Calculations on BaPbHf2O6 [P4/mmm] with LDA+U yield a volume of 14 Å³/atom.